Computed values

| crystal | system | theory | remark | energy relative to the wz film [meV per formula unit] |
|---|---|---|---|---|
| AlN in the flat-layer P6_3/mmc-type hexagonal structure (planarity imposed), cation sites 6.25% occupied by Zr and 2.08% vacant for charge neutrality | pinned to the wurtzite polymorph's (0001) surface mesh, biaxial in-plane strain of 0%, cation disorder from a single Al$_{44}$Zr$_{3}$N$_{48}$ SQS | r2SCAN+rVV10 | not checked against measurements | 327.6 |
| AlN, layered hexagonal, buckling suppressed by constraint, cation-site dopants Zn (16.7%) and Hf (16.7%) | pinned to the wurtzite polymorph's (0001) surface mesh, biaxial in-plane strain of -2%, cation disorder from a single Al$_{32}$Zn$_{8}$Hf$_{8}$N$_{48}$ SQS | r2SCAN | not checked against measurements | 456.1 |
| AlN, layered hexagonal, buckling suppressed by constraint, cation-site dopants Ca (16.7%) and Si (16.7%) | pinned to the wurtzite polymorph's (0001) surface mesh, biaxial in-plane strain of 0%, cation disorder from a single Al$_{32}$Ca$_{8}$Si$_{8}$N$_{48}$ SQS | r2SCAN+rVV10 | not checked against measurements | 484.4 |
| layered hexagonal (held flat) ZnO with Be on 25% of the cation sites | clamped to the wurtzite phase's (0001) plane at 0% biaxial strain, one quasi-random Zn36Be12O48 cell | PBEsol | not checked against measurements | 231.3 |